{"formula": "SrNiO3", "sg": "Pm-3m", "case": "Mg substituting for Ni, 1 in 8", "xc": "r2SCAN+rVV10", "remark": "doubtful", "electronic density of states near the Fermi level (within about 0.4 eV) [states/eV per atom]": 0.787, "spin polarization near the Fermi level [%]": 8.28, "net magnetic moment of the simulation cell (spin only) [Bohr magnetons]": 2.131, "maximum site-projected spin moment [Bohr magnetons]": 0.737}
{"formula": "La2Ir4GaAs3", "sg": "P-4m2", "case": "neutral Ir vacancy (site 3 of 3), 30-atom cell", "xc": "r²SCAN", "electronic density of states near the Fermi level (within about 0.4 eV) [states/eV per atom]": 0.513}
{"formula": "HfSnS2Te2", "sg": "#74", "case": "neutral tin-on-hafnium antisite, 24-atom cell", "xc": "GGA-PBEsol", "electronic density of states near the Fermi level (within about 0.4 eV) [states/eV per atom]": 0.337}
{"formula": "Mg2WPd9", "sg": "#123", "xc": "r2SCAN+D3(BJ)", "electronic density of states near the Fermi level (within about 0.4 eV) [states/eV per atom]": 0.610}
{"formula": "VSnS2Se2", "sg": "#164", "case": "indium at the tin position, 1 in 4", "xc": "rev-vdW-DF2", "electronic density of states near the Fermi level (within about 0.4 eV) [states/eV per atom]": 0.512, "spin polarization near the Fermi level [%]": 46.66, "net magnetic moment of the simulation cell (spin only) [Bohr magnetons]": 3.655, "maximum site-projected spin moment [Bohr magnetons]": 1.078}
{"formula": "Ti3Co4Cu", "sg": "R-3m", "xc": "HSE", "electronic density of states near the Fermi level (within about 0.4 eV) [states/eV per atom]": 0.455}
{"formula": "Co13Ni3", "sg": "#38", "xc": "GGA-PBEsol", "electronic density of states near the Fermi level (within about 0.4 eV) [states/eV per atom]": 0.957, "spin polarization near the Fermi level [%]": -55.79, "maximum site-projected spin moment [Bohr magnetons]": 1.666}
{"formula": "HfSi2", "sg": "C2/c", "case": "In substituting for Hf, 1 in 10", "xc": "optB86b-vdW", "electronic density of states near the Fermi level (within about 0.4 eV) [states/eV per atom]": 0.288}
{"formula": "Hf4NiGe4", "sg": "#12", "xc": "HISS", "electronic density of states near the Fermi level (within about 0.4 eV) [states/eV per atom]": 0.335}
{"formula": "Heusler MnIr2Ga", "case": "copper at the manganese position, 1 in 8", "xc": "GGA-PBEsol", "electronic density of states near the Fermi level (within about 0.4 eV) [states/eV per atom]": 0.598, "spin polarization near the Fermi level [%]": 68.28, "net magnetic moment of the simulation cell (spin only) [Bohr magnetons]": 26.96, "maximum site-projected spin moment [Bohr magnetons]": 3.338}
{"formula": "Sc5TiRu6", "sg": "#65", "case": "neutral missing ruthenium atom (next to 6 Ru, 6 Sc and 2 Ti), 36-atom cell", "xc": "GGA-PBEsol", "electronic density of states near the Fermi level (within about 0.4 eV) [states/eV per atom]": 0.775}
{"formula": "La6RuIr2Rh", "sg": "#146", "case": "neutral ruthenium-on-iridium antisite (next to 6 La and 1 Ru), 30-atom cell", "xc": "GGA-PBEsol", "electronic density of states near the Fermi level (within about 0.4 eV) [states/eV per atom]": 0.567}